With DFT-LDA, we obtain for Mo substituting for V in VFe4AlSi2 (R-3m) (1 in 4) (remark: doubtful: it includes the strain energy of another functional's geometry) a substitution energy of 1.7 eV.